Calculated properties

Task: estimate the PBE+D3(BJ) result for a sheet of BiSbSe2Te (two layers, parallel, Se over Sb).
Answer: binding energy per unit area between the two layers 0.344 J m-2

Q: What does PBE+D3 give for an ultrathin sheet of InTe (bilayer, one layer rotated by 180°, Te at the hollow site)?
A: The theoretical direct gap E$_g$,dir is 1.020 eV.

Q: What does LDA give for an ultrathin sheet of SnS$_2$ (remark: doubtful: it includes the strain energy of another functional's geometry)?
A: The enthalpy of formation is -0.46 eV atom⁻¹.

Q: What does PET-OMat-S (machine-learned potential) give for ZrSnSe2S2 (Cmmm) (3 + 3 superlattice)?
A: The cell volume per atom is 25.7 Å3/atom.